Computed values

Compound & System & Functional & Remark & Result \\
\hline
Si(100)-(2×1) surface made up of H–Si–Si–NH$_{2}$ dimers with all NH$_{2}$ groups on one side of the row & those unreacted Si-H bonds that were held in place (1 per cell) around the step N-H* + HfCl4 → N-HfCl3* + HCl, cell area 1.2 nm² & finite-field PBEsol & not checked against measurements; the product may have lower forms; each bond is taken as a local mode & summed IR stretch intensity (after the step, E ⊥ surface) 7 km/mol \\
α-cristobalite SiO2(101) with 4.9 single silanols per nm² & those unreacted O-H bonds that were held in place (5 per cell) around the step O-Hf(C5H5)(NMe2)2* → O-HfH(C5H5)(NMe2)* + MeN=CH2 (earlier: HfCp(NMe2)3 binds at O-H and loses NMe2 as HNMe2), 1.6 nm² cell & finite-field PBEsol & not checked against measurements; each bond is taken as a local mode & total IR intensity of their stretching modes before the reaction step (electric field normal to the surface) 14 km/mol \\
HfO$_{2}$($\bar{1}$11) (monoclinic, hydroxylated, terminal OH 2.3/nm², bridging OH 2.3/nm²) & those unreacted O-H bonds that were held in place (4 per cell) around the step O-HfCl3* + H2O → O-HfCl2(OH)* + HCl (earlier: HfCl4 binds at O-H and loses Cl as HCl), cell area 1.3 nm² & finite-field PBEsol & not checked against measurements; each bond is taken as a local mode & total IR intensity of their stretching modes before the reaction step (electric field normal to the surface) 86 km/mol \\
hydrogen-terminated germanium (100)-(2×1) with one hydrogen atom at each end of every dimer & those unreacted Ge-H bonds that were held in place (7 per cell) around the step Ge-H* + SiMe3(NMe2) → Ge-NMe2* + SiHMe3, cell area 1.3 nm² & finite-field PBEsol & not checked against measurements; each bond is taken as a local mode & total IR intensity of their stretching modes before the reaction step (electric field normal to the surface) 176 km/mol \\
β-Si3N4(0001) with 6.0 NH2 and 6.0 NH per nm² & those unreacted N-H bonds that were held in place (17 per cell) around the step Ru(chd)(CO)3 → Ru(chd)(CO)2* + CO (chd = 1,3-cyclohexadiene), 1.5 nm² cell & finite-field PBEsol & not checked against measurements; each bond is taken as a local mode & total IR intensity of their stretching modes before the reaction step (electric field normal to the surface) 183 km/mol \\